DFT-r2SCAN run on monoclinic Ta3V3B4 (#10), nitrogen-on-boron substitution (site 1 of 2), 12.5% N finished: a-axis length = 5.942 Å, unit cell dimension b = 3.154 Å, lattice parameter c = 5.962 Å, mean dopant–nearest-neighbour distance = 2.167 Å, lattice volume change on a per-atom basis = -0.943 %
DFT-PBE run on Ba2HfZrO6 (P4/mmm), neutral O vacancy (next to 2 Hf), 30-atom cell, from the pure elements (remark: doubtful: it includes the strain energy of another functional's geometry) finished: energy of formation = 6.65 eV
DFT-PBEsol run on tetragonal MgZnO2 (#123), (110) face, 8.4 Å film finished: EA = 2.96 eV
LAK run on tetragonal Pb4Hf2TiSnO12 (#107) finished: cell volume per atom = 14.0 Å³/atom
DFT-r2SCAN run on B2 ScAl (Pm-3m) finished: a-axis length = 3.372 Å [expt.: a = 3.45 Å (CsCl type, 298 K)]
HSE06@PBE run on Ga6Se5S, sheet finished: calculated bandgap energy = 2.57 eV
r2SCAN+rVV10 run on rhombohedral BiSbTe3 (#160), 2D sheet, 1 layer (remark: doubtful) finished: EA = 4.33 eV
PET-OMat-S (machine-learned potential) run on orthorhombic NiZnSn8 (#21), (100) face, 6.5 Å film finished: surface energy = 0.30 J/m^2
DFT-PBEsol run on orthorhombic Cs6Cl5Br (#65), neutral chlorine-site vacancy (site 2 of 3), 24-atom cell, from the pure elements finished: energy of formation = 4.46 eV
PET-OMAD-S (machine-learned potential) run on LaCuGa3 (I4mm), neutral La vacancy, 25-atom cell, from the pure elements finished: energy of formation = 3.41 eV
DFT-PBEsol run on orthorhombic PdNiGe2 (#31), (100) face, 7.0 Å film finished: workfunction = 4.61 eV
r2SCAN+rVV10 run on rhombohedral C (#166), 2D sheet, 2 layers finished: cleavage energy Ecl = 0.39 J/m^2